formula; space group; theory; spectral reflectance R(λ) at 450 nm [%]; spectral reflectance R(λ) at 550 nm [%]; spectral reflectance R(λ) at 633 nm [%]; spectral reflectance R(λ) at 650 nm [%]
cubic Sc3ZnC; Pm-3m, cubic; r2SCAN; 56; 51; 40; 39
hexagonal MgIn5; P-6m2, hexagonal; r2SCAN; 93; 93; 92; 92
cubic MnCoRhAl; F-43m, cubic; r2SCAN; 52; 55; 55; 54
PbFe(BO3)2; R-3; r²SCAN+U; 14; 25; 28; 27
tetragonal LaSe2; P4/nmm, tetragonal; r²SCAN+rVV10; 21; 16; 41; 47
monoclinic TaNi3; P2_1/m, monoclinic; r2SCAN; 58; 56; 56; 56
Ca2Au3Bi; P6/mmm; r2SCAN; 41; 36; 48; 52
Y2Al3Si; Pmm2; r2SCAN; 49; 54; 59; 59